Calculated properties

a-Si3N4 with 4.3 NH2/nm² and 4.3 NH/nm², reaction [C2H3O2]* + Mo(CO)6 → [C2H3O2]Mo(CO)5* + CO at a full inhibitor layer of acetic acid (bound by AcOH + NH2* → C2H3O2* + NH3; 4.3 per nm²), 1.16 nm² surface unit cell, gas-phase pressure of 10 Pa; transition-state theory on optB88-vdW//r2SCAN+rVV10 (remark: not checked against measurements; its edge-sharing tetrahedra may be unusually reactive; one patch of a glass that a learned potential made; the slab has a lower form; with estimated vibrations); common logarithm of the net per-site reaction rate in s⁻¹ at 150 °C, competition from other reactions ignored: -7.7; common logarithm of the net per-site reaction rate in s⁻¹ at 250 °C, competition from other reactions ignored: -6.3; common logarithm of the net per-site reaction rate in s⁻¹ at 350 °C, competition from other reactions ignored: -5.3
clean W(110) surface, reaction [S]* + HfCl4 → Cl* + [S]HfCl3* at a full inhibitor layer of benzenethiol (bound by PhSH → C6H5* + S* + ½ H2; 2.0 per nm²), 1.48 nm² surface unit cell, gas-phase pressure of 10 Pa; transition-state theory on rev-vdW-DF2//r2SCAN+rVV10 (remark: not checked against measurements; the product can fall back, so it assumes a further step that takes 1 s; with estimated vibrations); common logarithm of the net per-site reaction rate in s⁻¹ at 150 °C, competition from other reactions ignored: -2.8; common logarithm of the net per-site reaction rate in s⁻¹ at 250 °C, competition from other reactions ignored: -4.9; common logarithm of the net per-site reaction rate in s⁻¹ at 350 °C, competition from other reactions ignored: -6.4